| crystal | space group | method | G [GPa] | Young's modulus E [GPa] |
|---|---|---|---|---|
| Zr4NbC5 | R-3m | r2SCAN | 184 | 442 |
| Zr6CN2 | C2/m | r2SCAN | 87 | 220 |